Simulation summary

In2Ga4As5Sb (space group P3m1), neutral In monovacancy (V_In) (next to 4 As), 36 atoms per supercell, pure elements as reference by r²SCAN (remark: doubtful) -> defect formation energy 2.80 eV
ordered In0.75Ga0.25P (space group P-4m2), neutral Ga monovacancy (V_Ga), +1.6% biaxial epitaxial strain on (001) (ordered-phase indexing), 32-atom simulation cell, elemental phases as reference by PBEsol+D3 (remark: doubtful: it includes the strain energy of another functional's geometry) -> defect formation energy 4.27 eV